Computed values

| formula | symmetry | method | remark | energy of mixing ΔE_mix (reference states: Ga3AlO6 and In3AlO6, both in space group R3) [meV atom⁻¹] |
|---|---|---|---|---|
| rhombohedral InGa2AlO6 | R3 | PBEsol+D3(BJ) | doubtful: it includes the strain energy of another functional's geometry | 14.33 |